First-principles data

compound; symmetry; system; theory; remark; surface energy referenced to the bulk and molecular H2 [J/m²]
diamond-cubic Ge; Fd-3m; (111) surface, 10.0 Å film, hydrogen-capped; DFT (PBEsol); doubtful: it includes the strain energy of another functional's geometry; 0.273